First-principles data

| Crystal | Symmetry | Theory | Magnetic moment [μB/atom] | measured |
|---|---|---|---|---|
| titanium tantalum nitride (Ti2TaN3) | Immm | r2SCAN | 0.0 | - |
| silver tantalum sulfide (Ag3Ta4S8) | P63mc | r2SCAN | 0.0 | - |
| C3GeSi2 | Cmc21 | r2SCAN+rVV10 | 0.0 | - |
| α-Co | P63/mmc | r2SCAN | 1.8 | saturation moment per atom = 1.751 μB |
| zirconium antimonide (Zr4Sb5) | P63/mcm | r2SCAN | 0.0 | - |
| sulvanite Cu3NbTe4 | P-43m | r2SCAN | 0.0 | - |
| Cu2NiSn | F-43m | HSE06 | 0.0 | - |
| lithium beryllium nitride (LiBeN) | F-43m | r2SCAN | 0.0 | - |
| Cs2Cu4Te3S12 | R3 | r2SCAN+rVV10 | 0.0 | - |
| K3CaY3Sc6Ni6Bi8Se3 | P3m1 | r2SCAN+rVV10 | 0.0 | - |
| Nb2O3(CO3)2 | C2/m | r2SCAN | 0.0 | - |
| BaGaTh6N4 | P4/mmm | r2SCAN | 0.0 | - |
| pyrite-type MgSe2 | Pa-3 | r2SCAN+rVV10 | 0.0 | - |
| CsCl-type FRb | - | r2SCAN | 0.0 | - |
| AuBr8Cl7Ga8 | P1 | rev-vdW-DF2 | 0.0 | - |
| rubidium strontium oxide (Rb2SrO2) | R-3m | HSE06 | 0.0 | - |
| CdGa2P4Si | Pmn21 | r2SCAN+rVV10 | 0.0 | - |
| Sr4Ca2Hf3O10S2 | P21/c | r2SCAN | 0.0 | - |
| W-Mo-Ni-Pd compound WMo2Ni3Pd3 | Pmmn | r2SCAN | 0.0 | - |
| AuCa17Mo5O36Re | P1 | r2SCAN | 0.0 | - |
| Hf-Au-Sn compound Hf3Au4Sn4 | Cm | r2SCAN | 0.0 | - |
| CaNiRuB2 | I-4m2 | r2SCAN | 0.0 | - |
| HfTa2Fe2CuInSb2 | Imm2 | r2SCAN | 0.0 | - |
| Al31Bi2Sb15As16 | C2 | HSEsol | 0.0 | - |